DFT results

crystal	system	functional	remark	result
adsorbate-free α-quartz SiO2(0001) slab capped by siloxane linkages	reaction Ta(NMe2)5 → Ta(NMe2)4* + NMe2* (dissociative adsorption), 1.44 nm² cell	HSE06-D3(BJ)//r2SCAN+rVV10	one edge is a state of the slab's back	calculated band gap of the thin slab before the reaction step (surface states included) 7.71 eV; highest occupied level of the slab relative to the vacuum level before the reaction -9.71 eV; lowest unoccupied eigenvalue of the slab prior to the step (E_vac = 0) -2.00 eV; calculated E_LUMO − E_HOMO of the thin slab in the TS configuration (surface states counted) 4.16 eV
β-phase Si3N4 (0001) surface functionalized with fluorine at 6.0 atoms/nm² and NH at 6.0 groups/nm²	etch step (*N)2(*NH)SiF + H2O(g) → (*N)(*NH)SiF(OH) + *NH (H2O breaking the Si-N back bond (to *N)), 1.50 nm² cell	HSE06-D3(BJ)//r2SCAN+rVV10	one edge is a state of the slab's back	calculated initial thin-slab band gap including surface states 5.01 eV; highest occupied level of the slab relative to the vacuum level before reaction -6.91 eV; vacuum-referenced lowest unoccupied eigenvalue of the slab prior to the step -1.90 eV; calculated thin-slab band gap including surface states with the products adsorbed 5.02 eV
Ge(111) with a single hydrogen atom chemisorbed on each first-layer germanium atom	etch step (*Ge)Ge(OH)3 + HF(g) → *GeH + GeF(OH)3(g) (HF breaking the last Ge-Ge back bond; once the site has reacted with 2 H2O), 1.25 nm² cell	HSE06-D3(BJ)//r2SCAN+rVV10	its k-points omit Γ, so the gap may be too wide; may include the relief of strain in an etched pit	calculated post-step slab gap (thin slab, incl. surface states, free of gaseous products) 1.90 eV; vacuum-aligned highest occupied level of the product slab, free of gaseous products -4.89 eV; lowest unoccupied eigenvalue of the reacted slab, referenced to the vacuum level, with no gas-phase products present -3.00 eV